Hf5AgSn3 [P63/mcm] by DFT-r2SCAN => calculated band-gap energy (incl. SOC) 0.00 eV
Ca3Pt4Zn7 [C2/m] by DFT-r2SCAN => calculated band-gap energy (incl. SOC) 0.00 eV
HoMgSn [I4/mmm] by DFT-r2SCAN (remark: 4f levels left out) => calculated band-gap energy (incl. SOC) 0.00 eV
Fr2CaZn3F12 [R-3m] by DFT-r2SCAN => calculated band-gap energy (incl. SOC) 0.00 eV
TiSbTe [Immm] by DFT-HSE06 => calculated band-gap energy (incl. SOC) 0.00 eV
Ag2MgTeSe4 [Imma] by DFT-HSE06 => calculated band-gap energy (incl. SOC) 0.00 eV
Pt3In8Ga [Pm-3m] by DFT-r2SCAN => calculated band-gap energy (incl. SOC) 0.00 eV
Pd3Sn2Te2 [P21/c] by DFT-r2SCAN => calculated band-gap energy (incl. SOC) 0.00 eV
Pd3InSb2 [P21/m] by DFT-r2SCAN => calculated band-gap energy (incl. SOC) 0.00 eV
Pd2ZrSn [Fm-3m] by DFT-r2SCAN => calculated band-gap energy (incl. SOC) 0.00 eV
KPtF6 [R-3m] by DFT-r2SCAN => calculated band-gap energy (incl. SOC) 0.25 eV
PtTeS [P3m1] by DFT-HSE06 => calculated band-gap energy (incl. SOC) 0.00 eV
La2IBr2 [C2/m] by r²SCAN+rVV10 => calculated band-gap energy (incl. SOC) 0.00 eV
CaLaPt8Ga2 [P6/mmm] by DFT-r2SCAN => calculated band-gap energy (incl. SOC) 0.00 eV
Ti5MnIr6 [Immm] by DFT-r2SCAN => calculated band-gap energy (incl. SOC) 0.00 eV
CaHgGe [P63mc] by DFT-r2SCAN => calculated band-gap energy (incl. SOC) 0.00 eV